Simulation summary

crystal, system, method, remark, shortest distance from the molecule's H to an inhibitor's O [Å], "Δz of the precursor's Ru from the undisturbed layer's top heavy atom, positive above it [Å]", q_Bader of the adsorbed molecule [e]
amorphous SiO2 with 4.1 OH per 100 Å² of surface, "tricarbonyl(2,3-dimethylbutadiene)ruthenium adsorbed on a full inhibitor layer of trimethoxy(propyl)silane (bound by Si(nPr)(OMe)3 + H* → SiC5H13O2* + CH4O; 2.8 per nm²), in-plane cell area 1.45 nm²", r2SCAN+rVV10, one patch of a glass that a learned potential made; the slab has a lower form, 2.40, 2.5, 0.00
amorphous Si3N4 surface with 4.3 NH2 nm⁻² and 4.3 NH nm⁻², "tris(acetylacetonato)ruthenium adsorbed on a full inhibitor layer of acetic acid (bound by AcOH + NH2* → C2H3O2* + NH3; 4.3 per nm²), in-plane cell area 1.16 nm²", r2SCAN+rVV10, crowded by its periodic images; one patch of a glass that a learned potential made; the slab has a lower form, 2.35, 2.8, 0.00